Simulation summary

DFT (r2SCAN) predicts that BaTlIn₂Pb [I4̄m2] has a density of 7.93 g/cm³, an energy above competing phases of 22 meV/atom, a cohesive energy of 2.78 eV/atom and a states at Fermi level of 0.33 per eV per atom.
Boltzmann equation in PBEsol predicts that zirconia [P4₂/nmc] (temperature: 300) has a mean lattice thermal conductivity at 300 K by the Boltzmann equation in PBEsol of 5.48 W/(m K). When it is measured, the thermal conductivity is 3 W/(m K) (tetragonal, ceramic, yttria-stabilised (Y-TZP)).
DFT (r2SCAN) gives Sc₂Ir₃AgCd₂ [P4/mmm] a formation energy of -0.54 eV per atom.
DFT (r2SCAN) gives CaTb4Si3O13 [P63] an electronic permittivity of 3.43, a lowest optical vibration of 37 cm⁻¹, a highest vibration at Γ, with the longitudinal shift of 1045 cm⁻¹ and a width of negative permittivity between 770 and 1250 cm⁻¹ of 43 cm⁻¹.
DFT (r2SCAN) gives Zn3Se6O13 [C2/c] a magnetic moment of 0.00 μB per atom.
a learned potential, at 300 K with vibrations, on a structure that the potential relaxed and DFT didn't gives ZrCoC₂ [Amm2] a volume at 300 K with vibrations by a learned potential of 10.60 Å³ per atom.
DFT (r2SCAN) predicts that CsPdTlAs₂ [Imma] has a computed least direct gap of 0.48 eV.
r2SCAN+rVV10 predicts that defect chalcopyrite HgAl₂Se₄ [I4̄] has a mean energy of the longitudinal polar phonons of 22 meV and a static permittivity behind the polarons of 10.7.
DFT (r2SCAN) predicts that CdBrF [P4/nmm] has a formation energy of -1.71 eV per atom.
Boltzmann equation in r2SCAN gives sodium yttrium sulfide [R3̄m] (temperature: 300) a mean lattice thermal conductivity in r2SCAN at 300 K of 4.7 W/(m K), a lattice thermal conductivity in its worst direction at 300 K by the Boltzmann equation in r2SCAN of 2.41 W/(m K), a ratio of the best direction's lattice thermal conductivity to the worst's at 300 K by the Boltzmann equation in r2SCAN of 2.45, a mean width of the phonons, as a share of their frequency, at 300 K by the Boltzmann equation in r2SCAN of 1.6 % and a share of the lattice thermal conductivity that is tunnelling between modes at 300 K by the Boltzmann equation in r2SCAN of 2 %.
DFT (r2SCAN) gives PbFCl-type bismuth oxybromide an electronic permittivity of 5.70, a lowest optical vibration at Γ of 53 cm⁻¹, a highest vibration at Γ, with the longitudinal shift of 522 cm⁻¹ and a mean frequency of the polar vibrations of 57 cm⁻¹.
r2SCAN, averaged at 300 K predicts that Si₂(CN₂)N₂ [Aea2] has a mean hole mass of 3.18 mₑ.